Calculated properties

Crystal, Space group, System, Method, Remark, Result, observed
Al3BN4, Cmc2_1, "Fe-for-Al substitution (site 2 of 2), sublattice concentration 1/18", DFT (r2SCAN), -, a 6.016 Å; b lattice parameter 10.34 Å; length of lattice vector c 4.733 Å; average bond length at the dopant site (4 nearest neighbors) 1.933 Å; atomic volume change ΔΩ/Ω_0 0.413 %, -
ordered W0.5Mo0.5S2, Pmma, "sheet, 2 layers thick", HSE06@PBE, -, EA 3.8 eV, -
ordered W0.5Mo0.5N, Pmm2, "Sb-for-W substitution, with 25% antimony", LDA+SOC, -, density of states within about 0.4 eV of the Fermi energy 0.455 states/eV per atom, -
β-carborundum, -, -, hybrid DFT (HSE06), -, calculated maximum bandgap in the neighbourhood of the Fermi energy 2.263 eV; calculated occupied-unoccupied gap 2.263 eV, "band gap = 2.36 eV (3C, 298 K)"
AlBN2, R3m, "(11-20)-oriented surface, t_film = 5.7 Å", HSE06@PBE, -, calculated direct band gap 4.101 eV, -
CaNi2O4, C2/c, -, LAK, -, highest spin magnetic moment among all atomic sites 0.784 μB, -
Si2N2O, Cmc21, "neutral Cu interstitial, 30-atom cell", DFT-PBEsol, -, total magnetic moment per cell 0.974 μB; highest spin magnetic moment among all atomic sites 0.267 μB, -
Ag4SeSO8, F222, -, DFT-PBEsol, -, effective mass of electrons 0.42 m_e, -
W2MoSi6, C2/m, -, DFT-PBE, -, separation of the closest pair of atoms 2.594 Å, -
BiSb3Se2Te4, Cm, "sheet, 2 layers", PBE+D3(BJ), -, mean nearest-neighbor separation 2.985 Å; z_max − z_min of the atomic positions 17.02 Å; mean spacing of neighbouring layers 9.890 Å, -
C14 Laves phase MgZn2, -, -, DFT-PBEsol, -, a 5.140 Å; length of lattice vector c 8.325 Å, "a = 5.221, c = 8.546 Å (C14, Kossel technique)"
wurtzite cadmium(II) selenide, P6_3mc, -, DFT-PBEsol, -, E_form -0.6 eV per atom, "formation enthalpy = -143.1 kJ/mol (α, 298.15 K, selected value from second and third law evaluations, vapour pressure and EMF)"
TaNb2N3, Amm2, "(010)-oriented surface, t_film = 5.9 Å", DFT-PBEsol, -, surface energy 3.2 J m⁻², -
TiWNi4, C2/m, "(100) surface, 11.6 Å film", DFT-PBEsol, -, work function φ 5.0 eV, -
vanadium(IV) selenide (VSe2), P-3m1, -, DFT (LDA), not the ground state, magnetization M 0.0 μB/atom, -
paracostibite cobalt sulfoantimonide, -, "(001)-oriented surface, t_film = 5.8 Å", DFT-PBEsol, -, mean nearest-neighbor separation 2.253 Å; film thickness t from the outermost nuclear positions 4.066 Å; separation of the closest pair of atoms 2.136 Å, -